[MACE-MPA-0 (machine-learned potential)] YWN3 (R3c, No. 161), Y_W^{0} defect, 40-atom supercell, referenced to the pure elements: E_f = 1.77 eV
[HISS] MgSn5Te6 (C2/m, No. 12), (010) slab, d_slab = 13.2 Å: theoretical electronic band gap = 1.02 eV
[r2SCAN] CeCoGeH (P4/nmm, No. 129), (101) slab, d_slab = 10.4 Å: slab thickness d between the centres of the outermost atoms = 9.855 Å, shortest nearest-neighbor distance = 2.266 Å
[PET-OMat-S (machine-learned potential)] YSi3 (I4/mmm, No. 139), In_Y defect (17-fold site), 1/8 substitution: substitutional energy = 2.99 eV
[PBEsol] In2Ga2BAs5 (R3m, No. 160) (remark: without LO-TO splitting): highest phonon wavenumber at q = 0 (without LO–TO splitting) = 605 1/cm
[LDA] TaMoNiAl (F-43m, No. 216), (110) slab, d_slab = 8.7 Å: theoretical electronic band gap = 0.00 eV
[HSE06] KGeVCl6 (P312, No. 149) (remark: doubtful): theoretical largest energy gap near the Fermi level = 1.609 eV
[PBEsol] Ta2NiAl3 (P63/mmc), (10-10) surface, 13.2 Å film: surface energy σ = 2.41 J/m2